Computed values

Task: estimate the DFT (r2SCAN) result for MgFe2CrO6 (Pna21).
Answer: maximum local moment m_max 3.68 μB, spontaneous magnetization 0.00 T and min(E_non-FM) − EFM -204.7 meV per magnetic atom

Task: estimate the hybrid DFT (HSE06) result for NaMo₂F₇ (Fm-3m).
Answer: E_f -2.26 eV atom⁻¹

Q: What does r²SCAN+rVV10 give for LaSnF7 (Pmmn)?
A: The E_f is -3.50 eV atom⁻¹.

Task: estimate the DFT (PBE) result for Cs4CaSb2 (R-3m).
Answer: E_f -0.41 eV atom⁻¹